First-principles data

RuIrO4 (Cmmm), (100) slab by r²SCAN => workfunction 5.6 eV
V2O5 (vanadium pentoxide) (Pnma), interstitial Cl (Cl_i) by the study of a defect in HSE06 (with r2SCAN+rVV10's lattice and size correction) => acceptor transition level of the defect above the valence band maximum (HSE06) 3.43 eV, depth of the deepest CTL from the closest band edge (HSE06 hybrid functional) 1.58 eV
Hf5ZrN5 (C2/m), Pd as a dilute alloying solute by r²SCAN => enthalpy of solution of Pd substituting for Hf 1.79 eV, E_sol(Pd_Hf) at the solubility limit 2.96 eV, relaxation volume of Pd on the Hf site 2.9 Å³
Na2Ni3O5 (P-1) by r2SCAN+U+rVV10 => K0 151 GPa
NdZnPO (R-3m) by r2SCAN+rVV10 => density ρ 6.05 g/cc, formation energy with respect to competing phases -98 meV atom⁻¹
LaRh2Al2 (P4/nmm), (112) surface by the study of adsorption in HSE06 (starting from r2SCAN's structures) => energy of hydrogen adsorption with the Heyd–Scuseria–Ernzerhof (HSE06) functional -0.94 eV, energy of sulfur adsorption with the Heyd–Scuseria–Ernzerhof (HSE06) functional -2.157 eV, difference in adsorption energies (H minus S) at the HSE06 level 1.22 eV
Pd4S (P-421c), (100) surface by r²SCAN => workfunction 5.1 eV
TiIrGe (Ima2) by GGA-PBEsol => enthalpy of formation -0.8 eV per atom